| Crystal | Space group | System | Functional | Remark | Result |
|---|---|---|---|---|---|
| gaseous Si(SiH3)3 | - | name: tris(silyl)silicon | binary-encounter-Bethe (BEB) theory on G0W0 levels//ωB97X-D3(BJ) | not checked against measurements | total electron-impact ionization cross section at 70 eV 18.1 Å²; total electron-impact ionization cross section at 100 eV 16.5 Å²; total electron-impact ionization cross section at 200 eV 11.9 Å²; total electron-impact ionization cross section at 500 eV 6.48 Å²; total electron-impact ionization cross section at 1000 eV 3.81 Å² |
| aqueous cleavage of the Si-C bond of SiF3-CH=CH2 (a cluster model of a low-k film, as made or after a plasma) by F⁻ | - | microsolvated by 3 extra waters, 1 mol/L etchant, associative route, not the most favorable path found | LC-ωPBE-D3(BJ)/SMD//B3LYP-D4 | this method missed its lab check; rough, as a constrained structure stands in for a saddle | effective activation Gibbs energy at 25 °C (maximum rise above the lowest preceding minimum, reactants included) 115.9 kJ/mol |
| wurtzite GaN | - | B(Ga)-Be(i) associate, net charge 0, C1 with pseudo-Cs symmetry | RPBE at r2SCAN's lattice | - | shortest B–N bond length at the defect 1.441 Å; mean separation of the defect's beryllium atom from 2 neighbouring nitrogen atoms 1.644 Å |
| 4H-SiC | - | B(Si)-B(Si) associate, 4H polytype, charge 0, C1 symmetry, local vibrational mode: the highest of 4, mainly a stretch of C-B | DFT-r2SCAN | may lie within the host's longitudinal optical band | vibrational isotope shift Δν in the harmonic approximation with both B atoms of the complex changed from ¹¹B to ¹⁰B 21.4 1/cm |
| intermediate of the gas-phase ligand exchange Ti(N(CH3)2)2Cl2 + AlH3 → TiH(N(CH3)2)2Cl + AlH2Cl | - | S = 0, new bonds formed and old bonds not yet broken | PW6B95-D3(BJ)//ωB97X-D3(BJ) | not checked against measurements | relative enthalpy at 298 K (vs. separated reactants) -99.5 kJ/mol |
| CoSi | P213, cubic | P(i) center, preferred site: substitutional P_Si with a Si_Co antisite and an off-lattice Co, nearest neighbours of P: 6 Co, 2 Si, μ_P from P2(g) | DFT-r2SCAN | not checked against measurements | heat of solution without zero-point correction 4.95 eV; E_sol (with ZPE) 5.00 eV |
| amorphous Hf2Si2O5N2 | - | one H2O molecule, at one cell's bottleneck, in a ring of 2 Hf, 4 Si, 1 N and 5 O atoms, centred 1.72 Å from the nearest atom of the undisturbed glass, closest contact H to O 1.38 Å | r2SCAN+rVV10 | not checked against measurements; a learned potential made the glass; for the intact gas, which may also react with the glass | activation energy for permeation, from the gas phase to the top of the easiest path through the glass 0.92 eV; diffusion energy barrier ΔE_diff (top of the easiest pathway through the glass, with the lowest-energy site as zero) 1.81 eV; zero-point contribution to the permeation barrier 0.12 eV |
| FE Hf0.5Zr0.5O2(111) (Pca2_1) between (111)-oriented rhodium plates with no voltage across them | - | 6 cation planes thick, ordered alloy, fcc Rh strained to fit the film, abrupt single-domain model, polarization counted from cubic fluorite, with 1/2 O removed and 1/2 F added for each outermost cation at its top interface, polarized toward the top interface, planes counted from the interface that the polarization points away from | r2SCAN+rVV10 | not checked against measurements | DOS(EF) of cation plane 1 0.054 per eV per cation; DOS(EF) of cation plane 2 0.0032 per eV per cation; DOS(EF) of cation plane 3 0.00016 per eV per cation; DOS(EF) of cation plane 4 0.00021 per eV per cation; DOS(EF) of cation plane 5 0.0045 per eV per cation; DOS(EF) of cation plane 6 0.098 per eV per cation |
| methyl-terminated OSG (SiCOH) with Me/Si = 1.0 (Si22C22O33H66 cell) | - | reaction Si-CH3 + CH3OH → Si-OCH3 + CH4 of one molecule with one Si-CH3 bond, one bond chosen as representative, 1.84 Å long, coordination 3 O + 1 C at the attacked Si and 3 H + 1 Si at the leaving C, angles to the bond at that C 110°, 111°, 113° | PBE0-D3(BJ) on r2SCAN+rVV10 geometries | the glass is a bond-switching model | calculated band gap at Γ of the host cell before the molecule is added 7.66 eV; calculated supercell band gap at Γ with the unreacted molecule nearby 7.30 eV; calculated Eg (Γ point, TS) 6.76 eV; calculated Eg (supercell, Γ, product state) 7.69 eV |
| reaction Al(EtCp)Cl* → Al(EtCp)* + Cl* on Al/Ru-terminated RuAl(110) | - | - | harmonic transition-state theory on rev-vdW-DF2 | this method missed its lab check on barriers; an adsorbate's ring lies on the surface, and has nearly left its metal | log10(kf/s⁻¹) at 200 °C 7.4; log10(kf/s⁻¹) at 300 °C 8.3; log10(kf/s⁻¹) at 400 °C 8.9 |
| the reaction SiBr3I* → SiBr3* + I* on Si/Ti-terminated C54-TiSi2(131) (axes a < b < c) | - | - | RPBE//rev-vdW-DF2 | not checked against measurements; an adsorbate has partly split | surface reaction energy ΔE, each adsorbate in its own cell -1.40 eV |
| bare GaSb(110) | - | neutral O atom on Sb's site, slab model with a 1.58 nm² lateral cell | HSE06-D3(BJ)//r2SCAN+rVV10 | r2SCAN+rVV10 missed its lab check; includes a rearrangement of the surface; the dopant has lost some of that site's bonds | E(top layer) − E(layer 6) -1.42 eV; 6th-to-2nd-layer segregation energy, negative when segregation is favoured -0.73 eV; 6th-to-3rd-layer segregation energy, negative when segregation is favoured -0.05 eV; segregation energy from the sixth to the fourth atomic layer, negative if favourable -0.12 eV |